Calculated properties

| Compound | Symmetry | Functional | Result |
|---|---|---|---|
| monoclinic Al₃Ir₂FeZrHf₂ | No. 8 | r²SCAN | 5d-projected local density of states at the Fermi level per eV per hafnium atom 0.50; 4d-projected local density of states at the Fermi level per eV per zirconium atom 0.53; 3d-projected local density of states at the Fermi level per eV per iron atom 0.96; 5d-projected local density of states at the Fermi level per eV per iridium atom 0.30; 3p-projected local density of states at the Fermi level per eV per aluminum atom 0.27 |
| orthorhombic Zn₄Ca₂Ba | No. 71 | r²SCAN | 5d-projected local density of states at the Fermi level per eV per barium atom 1.11; 3d-projected local density of states at the Fermi level per eV per calcium atom 0.67; 3d-projected local density of states at the Fermi level per eV per zinc atom 0.005 |
| tetragonal Zn₃Sc₅ | No. 123 | r²SCAN | 3d-projected local density of states at the Fermi level per eV per scandium atom 0.81; 3d-projected local density of states at the Fermi level per eV per zinc atom 0.014 |
| Ta6VFe5 | Cmmm | r²SCAN | 5d-projected local density of states at the Fermi level per eV per tantalum atom 0.58; 3d-projected local density of states at the Fermi level per eV per vanadium atom 1.19; 3d-projected local density of states at the Fermi level per eV per iron atom 0.65 |
| monoclinic In₃ZnBa₂ | No. 8 | r²SCAN | 5d-projected local density of states at the Fermi level per eV per barium atom 0.46; 3d-projected local density of states at the Fermi level per eV per zinc atom 0.007; 5s-projected local density of states at the Fermi level per eV per indium atom 0.025; 5p-projected local density of states at the Fermi level per eV per indium atom 0.45 |
| rhombohedral La₈AsP₃S₄ | No. 166 | r2SCAN+rVV10 | 5d-projected local density of states at the Fermi level per eV per lanthanum atom 0.57; 4f-projected local density of states at the Fermi level per eV per lanthanum atom 0.097; 4s-projected local density of states at the Fermi level per eV per arsenic atom 0.001; 4p-projected local density of states at the Fermi level per eV per arsenic atom 0.081; 3p-projected local density of states at the Fermi level per eV per phosphorus atom 0.070; 3p-projected local density of states at the Fermi level per eV per sulfur atom 0.055 |
| hexagonal WBa₃N₃ | No. 176 | r2SCAN+rVV10 | 5d-projected local density of states at the Fermi level per eV per barium atom 0.23; 5d-projected local density of states at the Fermi level per eV per tungsten atom 0.040; 2p-projected local density of states at the Fermi level per eV per nitrogen atom 0.013 |
| CrSnO4 | I-4m2 | r2SCAN+U | 3d-projected local density of states at the Fermi level per eV per chromium atom 0.14; 5s-projected local density of states at the Fermi level per eV per tin atom 0.00; 5p-projected local density of states at the Fermi level per eV per tin atom 0.002; 2p-projected local density of states at the Fermi level per eV per oxygen atom 0.044 |